Calculated properties

Calculations on TiNbSi4 (Amm2) with PBEsol yield a formation energy of -0.58 eV/atom.